Computed values

| crystal | system | functional | remark | result |
|---|---|---|---|---|
| amorphous SiO2 with 4.1 OH per nm² | C atom (in CH3Al; bonded to 3 H and Al) of the adsorbed product of the step O-H* + O-AlMe2* → (O)2AlMe* + CH4 (earlier: AlMe3 monomer binds at O-H and loses Me as CH4), coverage 0.69 per nm² | PBEsol ΔSCF on r2SCAN+rVV10 geometries | its lab check passed, but had no case like this; one small patch, and a learned potential made the glass; the surface is metastable, as it has a lower form; the product may have lower forms | C 1s core-electron binding energy (CEBE) from the adsorbate-free substrate's vacuum level on a scale anchored to one measured line 290.22 eV |
| a-HfO2 (6.7 OH/nm²) | C atom (bonded to 3 H and O) of intact adsorbed SiMe3(OMe), coverage 0.84 per nm² | HSE06 ΔSCF on r2SCAN+rVV10 geometries | its lab check passed, but had no case like this; one small patch, and a learned potential made the glass | C 1s core-electron binding energy (CEBE) from the adsorbate-free substrate's vacuum level on a scale anchored to one measured line 291.22 eV |
| bare Ru(0001) | C atom (in C8H10O2Ru; bonded to 3 C and Ru; one of 2 alike) of the adsorbed product of the step Ru(dmbd)(CO)3 → Ru(dmbd)(CO)2* + CO* (dmbd = 2,3-dimethylbutadiene), coverage 0.99 per nm² | RPBE ΔSCF on r2SCAN+rVV10 geometries | its lab check passed, but had no case like this; the product may have lower forms; a charge-transfer final state, so the main line may lie higher | C 1s core-electron binding energy (CEBE) from E_F on a scale anchored to one measured line 284.59 eV |
| bare (100)-oriented silicon surface with asymmetric dimers in a primitive (2×2) pattern | C atom (in C9H17HfN2; bonded to H, 2 C and Hf; one of 5 alike) of the adsorbed product of the step HfCp(NMe2)3 → Hf(C5H5)(NMe2)2* + NMe2*, coverage 0.85 per nm² | PBEsol ΔSCF on r2SCAN+rVV10 geometries | its lab check passed, but had no case like this; the product may have lower forms | C 1s core-electron binding energy (CEBE) from the adsorbate-free substrate's vacuum level on a scale anchored to one measured line 290.06 eV |